* monoclinic HfO2(-111) with hydroxyl coverages of 2.3 OH/nm² (terminal) and 2.3 OH/nm² (bridging), reaction O-H* + O-Zr(C5H5)(NMe2)2* → (O)2Zr(C5H5)(NMe2)* + HNMe2 (later ligand exchange; following O-H* + ZrCp(NMe2)3 → O-Zr(C5H5)(NMe2)2* + HNMe2; the grafted Zr is bonded to two O of the surface), 1.31 nm² cell: RPBE//r2SCAN+rVV10 (remark: r2SCAN+rVV10 missed its lab check on barriers; a higher saddle may lie on the way) forward reaction barrier, Ea,fwd 0.99 eV, activation energy of the reverse reaction starting from the adsorbed products 0.58 eV, ΔE‡_overall, largest rise from any state to a subsequent one, desorption step included 0.99 eV
* NV [P-6m2], F interstitial (F_i), most stable site, F next to 3 V and 6 N: r²SCAN F Bader charge -0.66 e, QTAIM atomic basin volume of F 6.0 Å³
* [Ce(H2O)8]^3+ + H2PO2^- <=> [Ce(H2PO2)(H2O)7]^2+ + H2O (aqueous), ligand, in any protonation state: hypophosphite: ωB97M-V/SMD//B3LYP-D4 with 12 explicit outer waters (remark: this method missed its lab check; the method's mean absolute error on like measurements is 2.5 log units) lg K for complex formation at 25 °C 3.3, ΔG°_rxn(25 °C) -18.7 kJ mol⁻¹
* shorted capacitor of wurtzite Al0.67Sc0.33N (0001) between a molybdenum (110) bottom electrode and a tungsten (110) top electrode, 8 cation planes thick, ordered alloy with zigzag chains of the rarer cation, bcc Mo and bcc W strained to fit the film, abrupt single-domain model, polarized toward the top interface, planes counted from the interface that the polarization points away from: r2SCAN+rVV10 (remark: not checked against measurements) local cation–anion polar displacement normal to the interface at cation plane 7 0.52 Å, local cation–anion polar displacement normal to the interface at cation plane 8 0.55 Å
* reaction AlH3(N(CH3)3)* → AlH2(N(CH3)3)* + H* on Al-terminated Al3Ti(110) precovered with 17.9 Ti per nm², 1.4 nm² cell: rev-vdW-DF2 (remark: this method missed its lab check on clean surfaces' barriers; the surface itself rearranges; the program warned about an electronic state) ETS − E(gas-phase reactant) -4.26 eV, coverage-induced shift of the transition-state energy from its clean-surface value, both relative to the gas phase -2.86 eV
* Ni(CH2CHCH2)Cp adsorbed on Ni-terminated δ-Ni2Si(100) (axes b < a < c) precovered with 5.7 CH3 per nm², 1.05 nm² cell: rev-vdW-DF2 adsorbate net charge from Bader charge analysis -0.01 e, work-function difference between the surface with and without the adsorbate -0.24 eV, top harmonic vibrational frequency of the adsorbed species 3188 1/cm
* a 2-atom Ti cluster on Rh(111), lowest form found, unreacted with the surface: GGA-PBEsol (remark: the same calculation in r2SCAN+rVV10 missed its lab check; rests on an intact structure that is metastable against reacting with the surface) average adatom–adatom binding energy per atom of the cluster, isolated-adatom reference (positive = attractive) -0.15 eV, dissociation energy for loss of one atom as an isolated adatom -0.30 eV, energy per atom relative to the bulk metal -1.12 eV, per-atom atomization energy of the supported cluster, to free atoms and the bare surface 6.94 eV
* the aqueous oxidation of the Ge-Si bond of Ge(SiH3)3-SiH3 (a cluster model of SiGe) by ClO⁻, 3 further explicit waters, etchant at 1 mol/L, multistep oxidation: ωB97M-V/SMD//B3LYP-D4 (remark: this method missed its lab check; only the oxidant's O transfer was searched, and its Cl transfer may be much faster; ωB97M-V's barriers for Ge and SiGe are far above those from measured etch rates) electronic part (gas phase) of the Gibbs activation barrier at 25 °C -79.1 kJ mol⁻¹, ΔΔG‡_solv (continuum model, 25 °C) 59.5 kJ mol⁻¹, zero-point energy contribution to the Gibbs free energy of activation at 25 °C 10.3 kJ mol⁻¹, thermal enthalpy component of the free energy barrier at 25 °C -2.8 kJ mol⁻¹, entropy correction (-TΔS) to the Gibbs activation energy at 25 °C 63.7 kJ mol⁻¹
* interstitial Ge in PSG, P/Si = 0.125, charge 0, mean over cells' lowest sites: PBEsol on r2SCAN geometries (remark: not checked against measurements; the glass is a bond-switching model) insertion energy relative to bulk Ge 1.53 eV, insertion energy relative to an isolated Ge atom -2.62 eV
* a-Si3N4 with 4.3 NH2/nm² and 4.3 NH/nm², etch step (*N)SiF3 + HF(g) + H2O(g) → *NH + H2O(g) + SiF4(g) (HF breaking the last Si-N back bond, with H2O as the proton's relay; once the site has reacted with 2 HF), at the Si that starts bonded to F at 1.57, F at 1.58, F at 1.59 and N at 1.68 Å, whose 1.68 Å bond breaks, 1.16 nm² cell: r2SCAN+rVV10 (remark: not checked against measurements; its edge-sharing tetrahedra may be unusually reactive; one patch of a glass that a learned potential made; one site of one small amorphous model; the reference surface relaxed to a lower form; the surface is metastable, as it has a lower form) reaction energy from separated reactants to separated products -0.77 eV
* fragmentation of surface-bound Al(CH3CH(CH2)CH3)F into AlF and CH3CH(CH2)CH3 adsorbates on the aluminum-terminated (10-11) facet of Ni2Al3: r2SCAN+rVV10//rev-vdW-DF2 (remark: the same calculation in rev-vdW-DF2 missed its lab check) ETS − EIS, with the adsorbed reactant as initial state 0.85 eV
* hydrogenated amorphous silicon, with 10% H (modelled as H12Si108), reaction Si-H + HCl → Si-Cl + H2 of one molecule with one Si-H bond, at one 1.5 Å bond picked as typical, with the attacked Si bonded to H at 1.50, Si at 2.33, Si at 2.35 and Si at 2.48 Å, and the leaving H to 1 Si: r2SCAN on r2SCAN+rVV10 geometries (remark: the same calculation in r2SCAN+rVV10 missed its lab check on reaction energies; a learned potential made the glass; some cells of the glass have a lower form) final-state energy relative to the free reactant molecule and pristine glass (by-product in the gas phase, negative if exoergic) -0.28 eV
* Si2H6 on GaN(0001), top Ga atoms three-quarters OH-terminated and one-quarter H2O-terminated, coverage 0.95 per nm², intact: HSE06-D3//r2SCAN+rVV10 (remark: not checked against measurements; the slab has an unscreened polarization field; the surface is metastable, as it has a lower form) adsorption energy (negative if bound) -0.38 eV
* first intermediate in the aqueous cleavage of the Si-Si bond of SiHF-Si on an edge of a ten-atom cage cut from silicon and capped with H, as on a (100) face (a cluster model of silicon) by OH⁻ with N(CH3)4⁺, 3 further explicit waters, etchant at 1 mol/L, its parts already together, associative path; at this point: adduct: B3LYP-D4/C-PCM Si-Si bond distance (bond to the leaving group) 2.360 Å, new Si–O bond length 1.804 Å, bond angle between the newly attached and departing groups 98 °
* anatase TiO2 (I41/amd) with Cl on 0.781% of the O sites (4.6×10²⁰ cm⁻³), periodic array of neutral dopants, at the undoped r2SCAN lattice, site symmetry m, no spin-orbit coupling: TASK on r2SCAN geometries (remark: the same calculation in HSE06 missed its lab check; another form is close in energy, and other methods may prefer it) calculated doping-induced band gap change between the host-like band edges 0.057 eV
* RuCl2(CO)3(a) → RuCl(CO)3(a) + Cl(a) on Al-terminated RuAl(100) predosed to a coverage of 13.0 H atoms/nm², 1.07 nm² cell: harmonic transition-state theory on RPBE//rev-vdW-DF2 (remark: the layer rearranges into a higher form than its reference, and a lower one may exist; it may split as it lands; may be too fast, as any rise to the separated fragments isn't counted) log10(kf/s⁻¹) at 200 °C 10.7, log10(kf/s⁻¹) at 300 °C 11.0, log10(kf/s⁻¹) at 400 °C 11.3